Task: estimate the HSE06 result for a neutral vacant Bi site in Na₂BiSbTe₄ in P2/m, no. 10 (32 atoms per supercell).
Answer: theoretical largest eigenvalue gap in the neighborhood of the Fermi level 1.308 eV and theoretical energy separation between the highest filled and lowest empty states 0.000 eV

Task: estimate the r²SCAN result for a neutral vacant In site in Ba₃In₃Ga₂ in P6₃/mmc, no. 194 (32 atoms per supercell).
Answer: displacement d_max of the most displaced host atom 0.190 Å

Q: What does r²SCAN+rVV10 give for neutral antisite Pt on the Te sublattice (site 2 of 2) in Pt₃S₂Se₂Te₂ in P3m1, no. 156 (36 atoms per supercell)?
A: The density of states N(E) averaged over approximately E_F ± 0.4 eV is 0.244 states/eV per atom.

Task: estimate the r²SCAN+rVV10 result for FeRu₄CoAl₆ in Amm2, no. 38 (remark: not the ground state; doubtful: it includes the strain energy of another functional's geometry).
Answer: formation energy referenced to the Cmmm phases of Fe₅CoAl₆ and Ru₅CoAl₆ -39.20 meV atom⁻¹

Q: What does DSH give for Mn incorporated on the Cu sublattice (site 1 of 2) in enargite-type copper thiophosphate (on 1 of 12 sublattice sites)?
A: The theoretical largest eigenvalue gap in the neighborhood of the Fermi level is 1.577 eV, the theoretical energy separation between the highest filled and lowest empty states is 0.415 eV, the net spin magnetization integrated over the cell is 4 μ_B and the highest spin moment of any atom is 4.391 μ_B.

Task: estimate the HSE06 result for a (0001) film of Ru2IrO6 (about 8 Å thick ({111} on the underlying cubic axes)).
Answer: workfunction 5.54 eV

Task: estimate the MACE-MPA-0 (machine-learned potential) result for MgBiO3 in R3.
Answer: elastic stiffness constant C44 51.99 GPa and polycrystalline Poisson's ratio ν (Hill average) 0.299

Q: What does GGA-PBEsol give for Ca₂Pt₂Ge in Fdd2, no. 43?
A: The θ_D^el is 243.3 K.

Q: What does r²SCAN give for Cd incorporated on the Mg sublattice (next to 10 Al and 2 Mg) in Mg₃Al₁₃ in Amm2, no. 38 (on 1 of 6 sublattice sites)?
A: The length of lattice vector a is 8.158 Å, the cell length b is 8.173 Å, the c is 8.158 Å, the ⟨d⟩ from the doped site to its 12 NNs is 2.917 Å and the change in average atomic volume is 0.152 %.

Q: What does GGA-PBEsol give for Al2Ge2O7 in Fd-3m (remark: doubtful)?
A: The m_h* (harmonic average over directions) is 0.897 m0.

Q: What does LDA give for SiGe (010) in P2₁/m, no. 11 (hydrogen-terminated film, 7.8 Å thick)?
A: The CBM depth below vacuum is 3.56 eV.

Task: estimate the GGA-PBEsol result for Co₂PtNi₈ (001) in C2/m, no. 12 (slab thickness = 5.4 Å).
Answer: surface energy σ 2.95 J/m2

Task: estimate the SevenNet-l3i5 (machine-learned potential) result for neutral antisite Ag on the Al sublattice (6-fold site) in Ca₃Ag₄Al₇ in P-1, no. 2 (28-site supercell, all Δμ = 0 relative to the elemental phases).
Answer: formation enthalpy 0.13 eV

Q: What does r²SCAN give for the (100) surface of RbHS in Cmcm (4.9 Å film)?
A: The surface energy σ is 0.19 J/m2.

Q: What does DD-PBE0 give for Ag incorporated on the Sr sublattice (8-fold site) in Sr₃Sn₂O₇ in Cmcm, no. 63 (on 1 of 6 sublattice sites)?
A: The theoretical largest eigenvalue gap in the neighborhood of the Fermi level is 1.845 eV, the theoretical energy separation between the highest filled and lowest empty states is 1.584 eV, the net spin magnetization integrated over the cell is 1 μ_B and the highest spin moment of any atom is 0.408 μ_B.

Task: estimate the N12 result for a neutral vacant Ir site (site 2 of 3) in TaIr₅ in Cmmm, no. 65 (36 atoms per supercell).
Answer: density of states N(E) averaged over approximately E_F ± 0.4 eV 0.756 states/eV per atom

Q: What does r²SCAN+D4 give for Cd substituting for Ga (site 1 of 4) in Ga4AlP3As2 in R3m (1 in 16)?
A: The substitutional energy is 1.51 eV.

Q: What does LDA give for epsilon-Fe₅Al₈?
A: The density of states N(E) averaged over approximately E_F ± 0.4 eV is 0.613 states/eV per atom, the spin polarisation near the Fermi level is -47.83 % and the highest spin moment of any atom is 1.649 μ_B.

Task: estimate the rVV10 result for a neutral W vacancy in TaWO4 in Cm (36-atom cell, from the pure elements).
Answer: formation enthalpy 3.49 eV

Task: estimate the GGA-PBEsol result for Sb substituting for Pt in Pt2Si in I4/mmm (6.25% Sb).
Answer: density of states N(E) averaged over approximately E_F ± 0.4 eV 0.373 states/eV per atom

Task: estimate the r²SCAN result for Sc₄AgZn₅ in P4/mmm, no. 123.
Answer: length of lattice vector a 3.304 Å and c 16.33 Å

Q: What does r²SCAN give for Y₇TaIr₆Au₂ in I4/mmm, no. 139 (pair arrangement: intermediate) (remark: doubtful)?
A: The pair interaction energy E_int (negative values indicate attraction) is -0.011 eV.

Q: What does r²SCAN give for Co5PdNi6 in Cmmm?
A: The enthalpy of formation is 0.00 eV/atom.

Task: estimate the mBEEF result for Pb₂Cd₂SnSe₅ (100) in R-3m, no. 166 (slab thickness = 10.7 Å).
Answer: CBM depth below vacuum 4.29 eV

Q: What does GGA-PBEsol give for LiTiCo₄Si₂ in P4/mmm, no. 123?
A: The ρ is 6.765 g/cm^3, the average distance from each atom to its closest neighbor is 2.394 Å, the mean bond length at the Ti site for 8-fold coordination is 2.411 Å and the mean bond length at the Li site for 8-fold coordination is 2.389 Å.

Q: What does r²SCAN give for LuNiIn2 in Cmcm?
A: The bulk modulus B is 94 GPa.

Task: estimate the r²SCAN result for a neutral vacant Na site in CsKNa₂Te₂ in P4mm, no. 99 (24-site supercell, all Δμ = 0 relative to the elemental phases).
Answer: formation enthalpy 2.71 eV

Task: estimate the r²SCAN+rVV10 result for neutral interstitial Ni in BaNbNiAs₂ in I-4m2, no. 119 (25 atoms per supercell).
Answer: density of states N(E) averaged over approximately E_F ± 0.4 eV 0.462 states/eV per atom

Task: estimate the GGA-PBEsol result for Y₂GeSb (001) in Cmcm, no. 63 (slab thickness = 4.1 Å).
Answer: surface energy σ 1.05 J/m2

Task: estimate the r²SCAN result for ScInSe₂ in R3m, no. 160.
Answer: length of lattice vector a 3.903 Å, c 23.31 Å, ρ 5.145 g/cm^3, average distance from each atom to its closest neighbor 2.852 Å and mean bond length at the Se site for 3-fold coordination 2.725 Å

Q: What does GGA-PBEsol give for Co incorporated on the Pt sublattice in Pt₃Cu₅ in R-3m, no. 166 (on 1 of 12 sublattice sites) (remark: doubtful)?
A: The net spin magnetization integrated over the cell is 1.938 μ_B.

Q: What does mBEEF give for Al incorporated on the Zn sublattice in Ti₂Pt₃Zn₂ in R-3m, no. 166 (on 1 of 8 sublattice sites)?
A: The density of states N(E) averaged over approximately E_F ± 0.4 eV is 0.516 states/eV per atom.